DFT results

NaGeO(AsO4) in C2/c was studied in DFT (PBEsol), where its magnetization M equals 0.0 μ_B/atom.